Calculated properties

| Compound | Space group | Case | Method | Result |
|---|---|---|---|---|
| YNbO4 | Cmmm | at 7.5 GPa | PBE | longest Y–X distance (X = first-shell neighbor) 2.252 Å; ΔV/V$_{0}$ -4.090 % |
| yttrium scandium nitride (Y$_{2}$Sc$_{3}$N$_{5}$) | C2/m, monoclinic | biaxial ε$_{∥}$ = +0.75%, (001) plane | PBEsol | longest Y–X distance (X = first-shell neighbor) 2.401 Å; strain along the (001) plane normal -0.370 % |
| Y$_{3}$BiO$_{4}$Se$_{2}$ | Amm2, orthorhombic | biaxial ε$_{∥}$ = -0.5%, (010) plane | r2SCAN | longest Y–X distance (X = first-shell neighbor) 2.250 Å; strain along the (010) plane normal 0.268 % |
| YSc7N8 | P2/m | -4.5% biaxial strain in the (001) plane | PBEsol | longest Y–X distance (X = first-shell neighbor) 2.285 Å; strain along the (001) plane normal 2.151 % |